When Zr₂TaNb₂Fe (space group C2/m, No. 12) is calculated with HSE06 (remark: doubtful: it includes the strain energy of another functional's geometry), the ΔHf is 0.13 eV per atom.
When Pb₃SnSe₄ (space group P4/mmm, No. 123) is calculated with SCAN+rVV10 (remark: doubtful: it includes the strain energy of another functional's geometry), the ΔHf is -0.51 eV per atom.
We ran LDA on Fe₄Al₃Si (space group P4/mmm, No. 123) (remark: doubtful: it includes the strain energy of another functional's geometry) and found that its ΔHf is -0.51 eV per atom.
When Sc₅SnTe₅ (space group C2/m, No. 12) is calculated with HSE06 (remark: doubtful: it includes the strain energy of another functional's geometry), the ΔHf is -1.29 eV per atom.
We ran r2SCAN on BaAg₂BiAs (space group P4/nmm, No. 129) and found that its ΔHf is -0.54 eV per atom.
When InGa₃AsSb₃ (space group R3m, No. 160) is calculated with r2SCAN, the ΔHf is -0.23 eV per atom.
We ran r2SCAN+rVV10 on Ta₂Nb₂SeS₁₁ (space group Pm, No. 6) (remark: doubtful: it includes the strain energy of another functional's geometry) and found that its ΔHf is -1.01 eV per atom.
We ran BEEF-vdW on a 2D sheet of ZrSn₂S₄Se₂ (space group C2/m, No. 12) (1 monolayer) (remark: doubtful: it includes the strain energy of another functional's geometry) and found that its ΔHf is -0.69 eV per atom.
We ran rVV10 on a sheet of InAlS3 (space group Cmc21) (1 layer) and found that its ΔHf is -0.90 eV per atom.
When Ru3CoNi2 (space group Cm) is calculated with BEEF-vdW (remark: doubtful: it includes the strain energy of another functional's geometry), the ΔHf is 0.14 eV per atom.
We ran SevenNet-l3i5 (machine-learned potential) on InSeO₃F (space group P-1, No. 2) and found that its ΔHf is -1.41 eV per atom.
We ran PBEsol on VZn₅Pt₃ (space group Imm2, No. 44) and found that its ΔHf is -0.38 eV per atom.
We ran r2SCAN on Ru₂B₃C (space group Fmm2, No. 42) and found that its ΔHf is 0.04 eV per atom.
When InAuAs₂ (space group C2/m, No. 12) is calculated with HSE06 (remark: doubtful: it includes the strain energy of another functional's geometry), the ΔHf is -0.14 eV per atom.
When a 2D sheet of KOsOBr₄ (space group C2/m, No. 12) (1 monolayer) is calculated with r2SCAN+D3(BJ), the ΔHf is -1.02 eV per atom.
We ran r2SCAN+SOC on CaAgGa4 (space group C2/m) (remark: doubtful: it includes the strain energy of another functional's geometry) and found that its ΔHf is -0.26 eV per atom.
We ran mBEEF on In2ZrI6 (space group R-3) (remark: doubtful: it includes the strain energy of another functional's geometry) and found that its ΔHf is -0.89 eV per atom.
We ran rVV10 on a 2D sheet of ZrTeHI (space group R3m, No. 160) (1 monolayer) and found that its ΔHf is -0.85 eV per atom.
When RuB (space group P6₃/mmc, No. 194) is calculated with r2SCAN, the ΔHf is -0.29 eV per atom.
When Nb₂Ru₃Al (space group P4/mmm, No. 123) is calculated with WC (remark: doubtful: it includes the strain energy of another functional's geometry), the ΔHf is -0.44 eV per atom.
We ran PBEsol on Ba2SrO3 (space group Fddd) and found that its ΔHf is -2.65 eV per atom.
When HfMoS₂TeSe (space group Imm2, No. 44) is calculated with r2SCAN, the ΔHf is -0.98 eV per atom.
When PtPS (space group P2₁3, No. 198) is calculated with r2SCAN, the ΔHf is -0.52 eV per atom.
We ran r2SCAN on ordered Al₁.₅Ga₀.₅Se₃ (space group Cm, No. 8) and found that its ΔHf is -0.92 eV per atom.